DFT results

- stannite Cu2ZnSiTe4 (I-42m, No. 121), sulfur incorporated on the tellurium sublattice (S_{Te}), 1 in 16: r2SCAN+D3(BJ)-ATM substitution energy -0.64 eV
- SrZn3Ga (I4mm), Al substituting for Ga, 1 in 5: DFT-HSE06 substitution energy 0.39 eV
- AgCu2PS4 (Pmn21, No. 31), titanium incorporated on the phosphorus sublattice (Ti_{P}), 1 in 4: DFT-r2SCAN substitution energy -2.68 eV
- Zr2NiGe2 (C2/m, No. 12), palladium incorporated on the nickel sublattice (Pd_{Ni}), 1 in 6: optPBE-vdW (remark: doubtful: it includes the strain energy of another functional's geometry) substitution energy 0.10 eV
- enargite-type Cu3SbS4, cadmium incorporated on the antimony sublattice (Cd_{Sb}), 1 in 4: DFT-r2SCAN substitution energy -0.48 eV
- MgTi4S8 (R-3m, No. 166), phosphorus incorporated on the sulfur sublattice (P_{S}) (3-fold site), 1 in 32: vdW-DF3-opt1 (remark: doubtful: it includes the strain energy of another functional's geometry) substitution energy 1.98 eV
- Hf2ZrSnSe8 (P3m1, No. 156), sulfur incorporated on the selenium sublattice (S_{Se}) (site 2 of 8), 1 in 24: rVV10 substitution energy -0.56 eV
- Li8N2Te (I41md, No. 109), phosphorus incorporated on the tellurium sublattice (P_{Te}), 1 in 4: DFT-PBEsol substitution energy 1.96 eV